Simulation summary

Task: estimate the r2SCAN+rVV10 result for Sr2MnO3Cl (No. 129).
Answer: magnetic moment 0.57 μB per atom

Task: estimate the N12 result for In substituting for Nb in NbAs (I41md) (1 in 18) (remark: doubtful).
Answer: substitution energy 3.74 eV

Q: What does evGW0@r2SCAN give for SiO2 (P212121)?
A: The calculated widest gap near the Fermi level is 9.214 eV and the calculated gap between filled and empty levels is 9.214 eV.
As measured, SiO2 (phase not stated) has a band gap of 9.2 eV.

Task: estimate the DFT (r2SCAN) result for Cd substituting for Sc in ScIn2AlN4 (Amm2) (1 in 4).
Answer: net spin moment of the cell 1 μB and largest spin moment on one atom 0.244 μB